Calculated properties

r²SCAN gives Ba5In2As (space group I4/mcm) a plasma frequency of 1.88 eV, a rms Fermi velocity of 3.20 ×10⁵ m/s, a resistivity times mean free path of 48.4 ×10⁻¹⁶ Ω m², a lowest plasma frequency of 1.21 eV, a highest plasma frequency of 2.14 eV and a resistivity times mean free path along best axis of 39.3 ×10⁻¹⁶ Ω m².
r²SCAN gives CuAg8 (space group Immm) a plasma frequency of 8.70 eV, a rms Fermi velocity of 13.6 ×10⁵ m/s, a resistivity times mean free path of 9.12 ×10⁻¹⁶ Ω m², a lowest plasma frequency of 8.49 eV, a highest plasma frequency of 8.80 eV and a resistivity times mean free path along best axis of 9.01 ×10⁻¹⁶ Ω m².
r2SCAN+rVV10 predicts that V5Te8 (space group P-3m1) has a plasma frequency of 1.46 eV, a rms Fermi velocity of 1.65 ×10⁵ m/s, a resistivity times mean free path of 54.6 ×10⁻¹⁶ Ω m², a lowest plasma frequency of 1.34 eV, a highest plasma frequency of 1.51 eV and a resistivity times mean free path along best axis of 47.7 ×10⁻¹⁶ Ω m².
r²SCAN predicts that YV6Sn4 (space group R-3m) has a plasma frequency of 2.27 eV, a rms Fermi velocity of 2.96 ×10⁵ m/s, a resistivity times mean free path of 29.9 ×10⁻¹⁶ Ω m², a lowest plasma frequency of 1.68 eV, a highest plasma frequency of 2.52 eV and a resistivity times mean free path along best axis of 25.0 ×10⁻¹⁶ Ω m².